{"formula": "a-InGaZnO4 model prepared by cooling at 270 K/ps", "case": "O atom (bonded to 1 In, 1 Ga and 2 Zn; 2.71 Å from the defect) at an O vacancy holding one H (charge +1; as H on metal; the missing O was bonded to 2 In and 2 Zn; nearest metals Zn at 1.7 Å, Zn at 2.0 Å, In at 2.1 Å, In at 3.0 Å and In at 3.5 Å)", "xc": "LAK on r2SCAN geometries", "remark": "such values missed their lab check; a learned potential made the glass", "¹⁷O quadrupolar coupling constant C_Q [MHz]": 2.31}
{"formula": "amorphous In-Ga oxide (In:Ga = 3:1)", "case": "O atom (bonded to 3 In and 1 Ga; 3.45 Å from the defect) at interstitial H (charge -1; as H on metal; nearest metals In at 1.8 Å, In at 2.0 Å, Ga at 2.8 Å, In at 3.0 Å and Ga at 3.7 Å)", "xc": "LAK on r2SCAN geometries", "remark": "such values missed their lab check; a learned potential made the glass; usually not the lowest form at this charge", "¹⁷O quadrupolar coupling constant C_Q [MHz]": -2.92}